Task: estimate the transition-state theory on rev-vdW-DF2//r2SCAN+rVV10 result for the reaction NH2* + APTES → C9H22NO3Si* + NH3 (APTES = (3-aminopropyl)triethoxysilane) on amorphous Si3N4 with 4.3 NH2 and 4.3 NH per nm² (1.16 nm² cell, gas at 10 Pa) (remark: this method missed its lab check on sticking probabilities; a higher saddle may lie on the way; crowded by its periodic images; its edge-sharing tetrahedra may be unusually reactive; one patch of a glass that a learned potential made; the slab has a lower form).
Answer: log10(net TOF / s⁻¹) at 150 °C, without competing reactions -8.9, log10(net TOF / s⁻¹) at 250 °C, without competing reactions -8.0, log10(net TOF / s⁻¹) at 350 °C, without competing reactions -7.4 and log10(net TOF / s⁻¹) at 450 °C, without competing reactions -6.9

Q: What does optB88-vdW//r2SCAN+rVV10 give for the reaction [C8H17O3P]H* + MoO2Cl2 → [C8H17O3P]MoO2Cl* + HCl at a full inhibitor layer of octylphosphonic acid (bound by OctPO3H2 + OH* → PC8H18O3* + H2O; 4.1 per nm²) on amorphous SiO2 with 4.1 OH/nm² (1.45 nm² supercell) (remark: not checked against measurements; an unconfirmed saddle; one patch of a glass that a learned potential made; the slab has a lower form)?
A: The transition-state level, with the zero of energy at the separated reactants is 0.32 eV and the transition-state energy relative to the adsorbed state is 0.96 eV.

Q: What does r2SCAN+rVV10 give for the reaction O-H* + MoO2Cl2 → O-MoO2Cl* + HCl at a full inhibitor layer of pyridine (bound by pyridine → C5H4N* + H*; 2.0 per nm²) on OH-terminated a-MoO3 (4.1 OH/nm²) as a model for molybdenum native oxide (1.46 nm² supercell) (remark: not checked against measurements; from a constrained structure, not a true saddle; one patch of a glass that a learned potential made)?
A: The transition-state level, with the zero of energy at the separated reactants is -0.79 eV and the increase in TS energy caused by the inhibitor, relative to the uninhibited surface, each at its best site is -0.82 eV.

Task: estimate the transition-state theory on r2SCAN+rVV10 result for Co(CO)3(NO) adsorbed on a full inhibitor layer of aniline (bound by aniline → C6H6N* + ½ H2; 5.4 per nm²), less one molecule per cell, on bare Cu(111) (1.48 nm² cell, gas at 10 Pa) (remark: not checked against measurements; with estimated vibrations).
Answer: log10 of the equilibrium fractional coverage by the intact molecule at 250 °C, ignoring reactions -11.1

Task: estimate the transition-state theory on r2SCAN+rVV10 (no better than guessing on published processes) result for the initial uptake of MoF6 with no inhibitor on W(110), with half a layer of O in threefold hollows (2×1) versus amorphous Si3N4 with 4.3 NH2 and 4.3 NH per nm² (10 Pa precursor partial pressure) (remark: this method missed its lab check on sticking probabilities; first steps on ideal surfaces, not a film's selectivity; one patch of a glass that a learned potential made; the limits are for a further step that takes 1 s or no time; the slab has a lower form; this approach missed its lab check on selectivity).
Answer: lower bound of log₁₀(rA/rB) with A = O-covered W and B = Si3N4 at 400 °C -0.8, lower bound of log₁₀(rA/rB) with A = O-covered W and B = Si3N4 at 550 °C -2.7, upper bound of the common logarithm of the ratio of the uptake rate on O-covered W to that on Si3N4 at 400 °C 1.0 and upper bound of the common logarithm of the ratio of the uptake rate on O-covered W to that on Si3N4 at 550 °C 1.7

Q: What does HSE06-D3(BJ)//r2SCAN+rVV10 give for the reaction Ge-H* + SiH3Cl → Ge-Cl* + SiH4 on hydrogen-passivated Si0.5Ge0.5(100)-(2×1) surface with a single H on every dimer atom (1.22 nm² supercell) (remark: r2SCAN+rVV10 missed its lab check on barriers; one random arrangement of the alloy)?
A: The transition-state energy relative to the adsorbed state is 1.61 eV and the transition-state level, with the zero of energy at the separated reactants is 1.20 eV.

Task: estimate the transition-state theory on rev-vdW-DF2//r2SCAN+rVV10 result for the reaction O-H* + Hf(NMe2)4 → O-Hf(NMe2)3* + HNMe2 (Hf(NMe2)4 = tetrakis(dimethylamido)hafnium) at a full inhibitor layer of bis(dimethylamino)dimethylsilane (bound by SiMe2(NMe2)2 + H* → SiC4H12N* + C2H7N; 1.7 per nm²) on amorphous HfO2 with 6.7 OH/nm² (supercell area 1.19 nm², p_gas = 10 Pa) (remark: not checked against measurements; from a constrained structure, not a true saddle; includes a rearrangement of the surface; one patch of a glass that a learned potential made; the top may be a constrained point on the way into the layer; with estimated vibrations).
Answer: log10(net TOF / s⁻¹) at 150 °C, without competing reactions -13.5, log10(net TOF / s⁻¹) at 250 °C, without competing reactions -12.3 and log10(net TOF / s⁻¹) at 350 °C, without competing reactions -11.4

Task: estimate the HSE06-D3(BJ)//r2SCAN+rVV10 result for H2 adsorbed on amorphous WO3 with 4.1 OH per nm² (a model of tungsten's native oxide), carrying the product of O-H* + Ru(C6H6)(chd) → O-Ru(C6H6)(chd·H)* (1.46 nm² supercell) (remark: not checked against measurements; one patch of a glass that a learned potential made).
Answer: energy of molecular adsorption, with negative values meaning bound -0.11 eV

Q: What does transition-state theory on optB88-vdW//r2SCAN+rVV10 give for the reaction C2H3O2* → CH3* + CO2 at a full inhibitor layer of acetic acid (bound by AcOH → C2H3O2* + ½ H2; 7.2 per nm²) on clean Pt(111) surface (1.67 nm² supercell) (remark: r2SCAN+rVV10 missed its lab check on layers' densities and losses; a higher saddle may lie on the way)?
A: The forward Arrhenius activation energy at 250 °C is 2.43 eV, the log10 of the first-order rate constant of the forward reaction in s⁻¹ at 250 °C is -10.0 and the log10(k_rev/s⁻¹) at 250 °C is -10.8.

Task: estimate the transition-state theory on r2SCAN+rVV10 result for the reaction O-H* + Ru(EtCp)2 → O-Ru(EtCp)* + EtCpH (Ru(EtCp)2 = bis(ethylcyclopentadienyl)ruthenium) at a full inhibitor layer of butanethiol (bound by BuSH + OH* → C4H9S* + H2O; 5.8 per nm²) on hexagonal-phase La2O3(0001) hydroxylated to 10.0 OH groups/nm² (supercell area 1.20 nm², p_gas = 10 Pa) (remark: not checked against measurements; crowded by its periodic images; from a constrained structure, not a true saddle; the slab has a lower form; the surface has many forms, and lower ones may exist; with estimated vibrations).
Answer: log10 of the pre-exponential factor for the reaction from the adsorbed state in s⁻¹ at 250 °C 12.8 and log10 of the rate constant from the adsorbed state in s⁻¹ at 250 °C -107.6

Task: estimate the transition-state theory on r2SCAN+rVV10 result for the reaction [Cl]* + Hf(NMe2)4 → NMe2* + [Cl]Hf(NMe2)3 (Hf(NMe2)4 = tetrakis(dimethylamido)hafnium) at a full inhibitor layer of dichlorodimethylsilane (bound by SiMe2Cl2 → SiC2H6* + 2 Cl*; 2.0 per nm²) on clean W(110) surface (supercell area 1.48 nm², p_gas = 10 Pa) (remark: not checked against measurements; from a constrained structure, not a true saddle; with estimated vibrations).
Answer: log10 of the pre-exponential factor for the reaction from the adsorbed state in s⁻¹ at 250 °C 8.5 and log10 of the rate constant from the adsorbed state in s⁻¹ at 250 °C 1.5

Q: What does rev-vdW-DF2//r2SCAN+rVV10 give for bis(cyclopentadienyl)dimethylhafnium adsorbed on a full inhibitor layer of trimethoxy(propyl)silane (bound by Si(nPr)(OMe)3 → SiC6H15O3* + ½ H2; 1.9 per nm²) on clean Ru(0001) surface (1.57 nm² supercell) (remark: not checked against measurements)?
A: The energy of molecular adsorption, with negative values meaning bound is -0.57 eV.

Task: estimate the transition-state theory on optB88-vdW//r2SCAN+rVV10 result for H2 adsorbed on Si(100)-(2×1), with one H on each dimer atom, carrying the product of Ru(dmbd)(CO)3 → Ru(dmbd)(CO)2* + CO (1.18 nm² cell, gas at 10 Pa) (remark: not checked against measurements).
Answer: log10 of the equilibrium fractional coverage by the intact molecule at 250 °C, ignoring reactions -7.3

Q: What does optB88-vdW//r2SCAN+rVV10 give for RuO4 adsorbed on a full inhibitor layer of benzaldehyde (bound by benzaldehyde → benzaldehyde*; 2.2 per nm²) on clean (100) surface of TiN (1.78 nm² supercell) (remark: not checked against measurements; its electronic state is in doubt)?
A: The energy of molecular adsorption, with negative values meaning bound is -5.79 eV.

Q: What does transition-state theory on r2SCAN+rVV10 give for the reaction Hf(NMe2)4 → Hf(NMe2)3* + NMe2* (Hf(NMe2)4 = tetrakis(dimethylamido)hafnium) at a full inhibitor layer of aniline (bound by aniline + OH* → C6H6N* + H2O; 4.9 per nm²) on (0001)-oriented wurtzite ZnO with a hydroxyl-terminated surface carrying 5.6 bridged OH groups/nm² (supercell area 1.44 nm², p_gas = 10 Pa) (remark: not checked against measurements; from a constrained structure, not a true saddle; the final products' energy is unknown; the polar slab has an unscreened field; with estimated vibrations)?
A: The log10(net TOF / s⁻¹) at 150 °C, without competing reactions is -92.8, the log10(net TOF / s⁻¹) at 250 °C, without competing reactions is -76.5 and the log10(net TOF / s⁻¹) at 350 °C, without competing reactions is -65.4.

Q: What does transition-state theory on r2SCAN+rVV10 give for the reaction O-H* + Ta(NMe2)5 → O-Ta(NMe2)4* + HNMe2 (Ta(NMe2)5 = pentakis(dimethylamido)tantalum) on disordered RuO2 layer on Ru(0001), with 3.8 OH per nm² (a model of ruthenium's native oxide) (1.57 nm² cell, gas at 10 Pa) (remark: this method missed its lab check on sticking probabilities; a structure isn't fully relaxed; one patch of a glass that a learned potential made)?
A: The log10(k_rev/s⁻¹) at 250 °C is 10.6 and the log10 of the probability of reaction per gas-surface collision at 250 °C is 0.0.

Task: estimate the RPBE//r2SCAN+rVV10 result for the reaction Ru(chd)(CO)3 → Ru(chd)(CO)2* + CO* (Ru(chd)(CO)3 = tricarbonyl(1,3-cyclohexadiene)ruthenium) on clean Co(0001) surface (0.84 nm² supercell) (remark: r2SCAN+rVV10 missed its lab check on barriers; a lower path may exist; a structure isn't fully relaxed).
Answer: transition-state energy relative to the adsorbed state -0.04 eV and transition-state level, with the zero of energy at the separated reactants -0.01 eV

Q: What does transition-state theory on rev-vdW-DF2//r2SCAN+rVV10 give for MoF6 adsorbed on clean (110) surface of NiAl (supercell area 0.92 nm², p_gas = 10 Pa) (remark: not checked against measurements; the adsorbed molecule has a nearly broken bond)?
A: The log10 of the equilibrium fractional coverage by the intact molecule at 250 °C, ignoring reactions is 0.0.

Task: estimate the transition-state theory on rev-vdW-DF2//r2SCAN+rVV10 result for the reaction Hf(NMe2)4 → HfC6H18N3* + C2H6N* (Hf(NMe2)4 = tetrakis(dimethylamido)hafnium) at a full inhibitor layer of aniline (bound by aniline → C6H6N* + ½ H2; 3.9 per nm²) on molybdenum (110) surface with an ordered (2×1) oxygen adlayer in three-fold hollows at half-monolayer coverage (supercell area 1.82 nm², p_gas = 10 Pa) (remark: not checked against measurements; from a constrained structure, not a true saddle; the final products' energy is unknown; the inhibitors move aside, over an unknown barrier; with estimated vibrations).
Answer: log10(net TOF / s⁻¹) at 150 °C, without competing reactions -56.4, log10(net TOF / s⁻¹) at 250 °C, without competing reactions -47.0 and log10(net TOF / s⁻¹) at 350 °C, without competing reactions -40.7

Task: estimate the r2SCAN+rVV10 result for the reaction MoO2Cl2 → MoO2Cl* + Cl* at a full inhibitor layer of butanethiol (bound by BuSH → C4H9S* + ½ H2; 5.7 per nm²), less one molecule per cell, on clean Ir(111) surface (1.59 nm² supercell) (remark: not checked against measurements; from a constrained structure, not a true saddle; the top may be a constrained point on the way into the layer).
Answer: transition-state level, with the zero of energy at the separated reactants -0.47 eV and increase in TS energy caused by the inhibitor, relative to the uninhibited surface, each at its best site 1.94 eV

Q: What does r2SCAN+rVV10 give for the reaction O-[C3H9Si]* + Hf(NMe2)4 → O-Hf(NMe2)3* + [C3H9Si]NMe2 (Hf(NMe2)4 = tetrakis(dimethylamido)hafnium) at a full inhibitor layer of (dimethylamino)trimethylsilane (bound by SiMe3(NMe2) + H* → SiC3H9* + C2H7N; 2.8 per nm²), less one molecule per cell, on native oxide of Co metal (wurtzite CoO(0001) model, 5.7 bridging OH groups per nm²) (1.40 nm² supercell) (remark: not checked against measurements)?
A: The transition-state level, with the zero of energy at the separated reactants is 0.17 eV, the transition-state energy relative to the adsorbed state is 0.95 eV, the reaction energy from the separated reactants to the adsorbed products is -0.22 eV and the energy of the separated products relative to the separated reactants is -0.61 eV.